When trigonal HgB2C8N8 [P-3m1] (+1.5% biaxial strain in the (0001) plane) is calculated with r2SCAN+D3(BJ), the energy relative to the unstrained cell is 0.944 meV/atom and the mean in-plane stress, positive in tension is 0.619 GPa.
When cubic Fr2AgAsCl6 [Fm-3m] (-2.4% biaxial strain in the (001) plane) is calculated with DFT (PBEsol), the energy relative to the unstrained cell is 5.973 meV/atom and the mean in-plane stress, positive in tension is -1.567 GPa.
When Cd2Zn3S2Te3 [R3m] (+2.4% biaxial strain in the (0001) plane, other dimensions held) is calculated with DFT (PBEsol), the energy relative to the unstrained cell is 10.77 meV/atom and the mean in-plane stress, positive in tension is 2.566 GPa.
When Co4ZrTaSi4 [Cmmm] (-1.6% biaxial strain in the (001) plane) is calculated with PET-MAD-S 1.6 (machine-learned potential), the energy relative to the unstrained cell is 8.817 meV/atom and the mean in-plane stress, positive in tension is -6.965 GPa.
When rhombohedral BSe [R-3m] (+1% biaxial strain in the (0001) plane) is calculated with DFT-LDA, the energy relative to the unstrained cell is 2.580 meV/atom and the mean in-plane stress, positive in tension is 2.743 GPa.
We ran LAK on wurtzite InAs (-1.6% uniaxial strain along [0001]) and found that its energy relative to the unstrained cell is 2.940 meV/atom and its uniaxial stress, positive in tension is -1.754 GPa.
We ran rigid-ion Morse (force field) on θ-Al2O3 [C2/m] (-1.5% uniaxial strain along [010]) and found that its energy relative to the unstrained cell is 2.011 meV/atom and its uniaxial stress, positive in tension is -4.891 GPa.
We ran r2SCAN+D3(BJ) on wurtzite ZnO (-1% uniaxial strain along [1-100]) and found that its energy relative to the unstrained cell is 0.420 meV/atom and its uniaxial stress, positive in tension is -1.134 GPa.
We ran SevenNet-l3i5 (machine-learned potential) on tetragonal Hf2MnRh [P4/mmm] (-1.6% uniaxial strain along [110]) and found that its energy relative to the unstrained cell is 0.727 meV/atom and its uniaxial stress, positive in tension is -0.862 GPa.
When rhombohedral Sr2AsBr [R-3m] (+3.6% biaxial strain in the (0001) plane, other dimensions held) is calculated with TPSS, the energy relative to the unstrained cell is 18.99 meV/atom and the mean in-plane stress, positive in tension is 2.344 GPa.
We ran MACE-MPA-0 (machine-learned potential) on ZnTeO4 [P2/c] (+3.6% biaxial strain in the (010) plane, other dimensions held) and found that its energy relative to the unstrained cell is 26.48 meV/atom and its mean in-plane stress, positive in tension is 9.123 GPa.
We ran r2SCAN meta-GGA on tetragonal ZnTa2O6 [P42/mnm] (+3% uniaxial strain along [001], other dimensions held) and found that its energy relative to the unstrained cell is 12.09 meV/atom and its uniaxial stress, positive in tension is 10.91 GPa.
We ran DFT (PBEsol) on tetragonal ScGaAlN3 [I4mm] (+0.8% uniaxial strain along [001]) and found that its energy relative to the unstrained cell is 0.464 meV/atom and its uniaxial stress, positive in tension is 2.097 GPa.
When orthorhombic Mg2CdHgS2Se2 [Pmm2] (+1.5% biaxial strain in the (010) plane) is calculated with DFT-LDA, the energy relative to the unstrained cell is 2.845 meV/atom and the mean in-plane stress, positive in tension is 1.289 GPa.
When orthorhombic Li2SnO3 [Cmmm] (+2.4% uniaxial strain along [100], other dimensions held) is calculated with PET-OMat-S (machine-learned potential), the energy relative to the unstrained cell is 4.520 meV/atom and the uniaxial stress, positive in tension is 5.359 GPa.
When CaS [P63/mmc] (-0.5% uniaxial strain along [11-20]) is calculated with r2SCAN meta-GGA, the energy relative to the unstrained cell is 0.201 meV/atom and the uniaxial stress, positive in tension is -0.474 GPa.